DFT results

According to RPBE, a substitutional beryllium impurity (Be_Co) in alpha-Co has a local magnetic moment on the solute atom of -0.1 μB and a change in total magnetic moment due to the defect of -2.3 μB.
At the PBEsol level, a substitutional silver impurity (Ag_Ni) in fcc Ni shows a local magnetic moment on the solute atom of 0.0 μB and a change in total magnetic moment due to the defect of -1.1 μB.
At the RPBE level, a substitutional copper impurity (Cu_Fe) in α-Fe shows a local magnetic moment on the solute atom of 0.2 μB and a change in total magnetic moment due to the defect of -0.5 μB.
According to PBEsol, Mn on Pt's site in Pt (space group Fm-3m) has a local magnetic moment on the solute atom of 3.6 μB and a change in total magnetic moment due to the defect of 4.3 μB.
At the RPBE level, a substitutional cobalt impurity (Co_Ag) in Ag (space group Fm-3m, #225) shows a local magnetic moment on the solute atom of 1.9 μB and a change in total magnetic moment due to the defect of 1.9 μB.
According to PBEsol, a substitutional molybdenum impurity (Mo_Au) in face-centered cubic Au has a local magnetic moment on the solute atom of 1.6 μB and a change in total magnetic moment due to the defect of 2.5 μB.
At the r2SCAN level, a substitutional manganese impurity (Mn_Nb) in bcc Nb shows a local magnetic moment on the solute atom of 3.4 μB and a change in total magnetic moment due to the defect of 1.8 μB.
At the r2SCAN level, a substitutional cobalt impurity (Co_Ru) in hcp Ru shows a local magnetic moment on the solute atom of 1.5 μB and a change in total magnetic moment due to the defect of 1.4 μB.
According to RPBE, vanadium (V, which isn't a vacancy) on Al's site in Al (space group Fm-3m) has a local magnetic moment on the solute atom of 0.9 μB and a change in total magnetic moment due to the defect of 1.0 μB.
According to PBEsol, a substitutional manganese impurity (Mn_Cu) in Cu (space group Fm-3m, #225) has a local magnetic moment on the solute atom of 3.4 μB and a change in total magnetic moment due to the defect of 3.9 μB.
According to RPBE, a substitutional manganese impurity (Mn_Rh) in Rh (space group Fm-3m, #225) has a local magnetic moment on the solute atom of 3.2 μB and a change in total magnetic moment due to the defect of 2.1 μB.
According to PBEsol, a manganese-vacancy complex (Mn_Ir–Va_Ir) in fcc Ir (space group Fm-3m, #225) (at the global minimum of its migration energy profile) has a local magnetic moment on the solute atom of 2.5 μB and a change in total magnetic moment due to the defect of 2.0 μB.